Calculated properties

| Crystal | System | Method | Remark | Result |
|---|---|---|---|---|
| reaction Ni(tmeda)Cl2* → Ni(CH3N(CH2)CH2CH2N(CH3)CH3)Cl2* + H* on Ni/Si-terminated NiSi(111) precovered with 3.9 I per nm² | 1.54 nm² cell, tmeda: tetramethylethylenediamine | harmonic transition-state theory on RPBE//rev-vdW-DF2 | the barrier may be too high, as the path starts above the reactants' lowest state; the barrier may be too low, as DFT didn't follow the whole path; may be too fast, as any rise to the separated fragments isn't counted; may be bound too weakly, as this method favours another spin; the reactant is unbound in this method, so this means little | log10 of the forward rate constant in s⁻¹ at 200 °C -6.9; log10 of the forward rate constant in s⁻¹ at 300 °C -3.4; log10 of the forward rate constant in s⁻¹ at 400 °C -0.9 |
| lone Ti ad-atom directly on TaC(100), with no layer in between | - | transition-state theory on rev-vdW-DF2 with r²SCAN+rVV10's prefactor | the same calculation in r2SCAN+rVV10 missed its lab check on barriers; functionals disagree on its spin; only a scale, as the barrier is under 3 kT | rate constant k_hop(400 °C) per path, easiest direction 1.3e+11 s⁻¹ |